DFT results

[PBE] Al2AsSb (space group R3m) (remark: without LO-TO splitting): highest optical phonon frequency at Γ = 346 1/cm
[PBEsol] zirconium titanium molybdenum nitride (Zr2TiMoN4) (space group I-4m2) (remark: without LO-TO splitting): highest optical phonon frequency at Γ = 576 1/cm
[GFN1-xTB (tight binding)] ordered Sn0.5Ge0.5 (space group Pmma): lowest zone-center optical phonon frequency (negative if imaginary) = 23.33 1/cm
[PET-OMat-S (machine-learned potential)] Ag3CuCo2Sn2 (space group P-4m2): G_Hill = 24.46 GPa, VRH-averaged elastic modulus E = 67.84 GPa, polycrystalline Poisson's ratio ν (Hill average) = 0.387, speed of sound (longitudinal, polycrystalline) = 3.724 km/s, transverse sound velocity vt of the polycrystalline aggregate = 1.602 km/s, Debye temperature (elastic) = 213.1 K
[PET-OMAD-S+D3(BJ) (machine-learned potential)] ordered Hf0.75Ti0.25S2 (space group P2/m), (001) plane strained biaxially by -0.75%: cell volume per atom = 19 Å³/atom
[GW (G0W0@PBE)] cubic AsGa: calculated energy gap = 1.0 eV [experimental value: band gap = 1.43 eV (bulk)]
[r2SCAN] ordered K1.5Li1.5Bi (space group P-6m2): cell volume per atom = 34 Å³/atom
[PBE] CN4Nb5 (space group P-6m2), at p = 6 GPa: density of states N(E) averaged over approximately EF ± 0.2 eV = 0.284 states/eV per atom
[revTPSS] L11 PtCo (space group R-3m) (remark: not the ground state): density of states N(E) averaged over approximately EF ± 0.4 eV = 1.339 states/eV per atom, maximum site-projected spin moment = 1.809 Bohr magnetons [experimental value: PtCo (CuAuI type, P4/mmm): ordered moment = 1.6 μB (for Co, ordered)]
[LDA] SSeTeZn3 (space group Imm2): calculated energy gap = 1.2 eV
[PBEsol] FeSi-type RuSi (space group P213), at 4.5 GPa (remark: without LO-TO splitting): highest optical phonon frequency at Γ = 459 1/cm
[PBE] intermetallic Fe4Co3Ni (space group Cmmm): cell volume per atom = 11 Å³/atom
[r2SCAN] PtS2Se2Sn, two-dimensional structure, +0.5% in-plane uniaxial strain perpendicular to the shortest lattice vector: me* = 0.47 m_e
[TPSS] intermetallic Co4NiAl5 (space group P4/m), (001) plane strained biaxially by -2.4%: density of states N(E) averaged over approximately EF ± 0.2 eV = 0.437 states/eV per atom, spin polarization near EF = 40.90 %, maximum site-projected spin moment = 0.353 Bohr magnetons
[GFN1-xTB (tight binding)] SiGe (space group P-3m1), -1.2% biaxial strain in the (0001) plane: cell volume per atom = 23 Å³/atom
[PBEsol] cesium potassium zinc selenide (CsKZnSe2) (space group P-4m2) (remark: without LO-TO splitting): highest optical phonon frequency at Γ = 165 1/cm
[PBE+D3(BJ)] ZnCd3Te4 (space group P-43m): cell volume per atom = 33 Å³/atom
[HSE06@PBE] rubidium indium hafnium oxide (RbInHf2O6) (space group I-42m), at p = 4 GPa: calculated minimum direct band gap = 3.125 eV
[optB86b-vdW] Co3GeSi2Ti3 (space group P-62m): density of states N(E) averaged over approximately EF ± 0.2 eV = 0.760 states/eV per atom
[PBE+SOC] WSSe, sheet, -1% biaxial strain in its plane (remark: doubtful): electron affinity (EA) = 3.4 eV
[PET-OMat-S (machine-learned potential)] MoSi (space group Pm-3m): speed of sound (longitudinal, polycrystalline) = 6.133 km/s, transverse sound velocity vt of the polycrystalline aggregate = 2.874 km/s, Debye temperature (elastic) = 398.6 K
[PET-OMat-S+D3(BJ) (machine-learned potential)] BiSbSe2Te (space group R3m): C44 = 23.03 GPa, polycrystalline Poisson's ratio ν (Hill average) = 0.272
[HSE06@PBE] stannite-type Ag2S4SnZn: calculated energy gap = 1.2 eV
[PBEsol] magnesium cobalt fluoride (Mg3CoF8) (space group Cmmm), (100) plane strained biaxially by -1%: cell volume per atom = 11 Å³/atom
[PBEsol] ordered W0.5Mo0.5Se2, two-dimensional structure: hole eff. mass (directional harmonic avg.) = 0.535 m_e
[revPBE] fcc Ir (space group Fm-3m): density of states N(E) averaged over approximately EF ± 0.2 eV = 0.954 states/eV per atom, avg. Fermi velocity vF = 7.660 10⁵ m/s, G_Hill = 217.2 GPa, VRH-averaged elastic modulus E = 536.5 GPa, C11 = 569.4 GPa, C12 = 222.2 GPa [experimental value: shear modulus = 209 GPa (fcc), Young's modulus = 528 GPa (fcc), C11 = 580 GPa (fcc, 298 K), C12 = 242 GPa (fcc, 298 K)]
[PBE] intermetallic Nd4Mn2CoGa16 (space group P4/mmm): a = 6.162 Å, cell parameter along the c axis = 11.49 Å
[PBE] intermetallic Fe2Co3Ni3 (space group P4mm): magnetic moment = 1.5 μB/atom
[RPBE] CHf2N2Zr (space group C2), C2-type ordering (remark: doubtful: it includes the strain energy of another functional's geometry): energy per atom referenced to the Imm2 atomic arrangement = 0.459 meV atom⁻¹
[PET-OMat-S (machine-learned potential)] C5Si4Ti (space group I-4m2) (remark: without LO-TO splitting): highest optical phonon frequency at Γ = 865 1/cm
[non-SCC DFTB (tight binding)] 4H-CSi, (0001) plane strained biaxially by +1.2%: lowest zone-center optical phonon frequency (negative if imaginary) = 197.9 1/cm
[rVV10] GaInNAs (space group R3m), at 3 GPa: a = 3.129 Å, cell parameter along the c axis = 25.91 Å, density ρ = 6.202 g/cc, avg. NN distance rNN = 2.165 Å, shortest center-to-vertex distance in the Ga coordination polyhedron = 1.929 Å, distance from gallium to the furthest atom in its first coordination sphere = 1.929 Å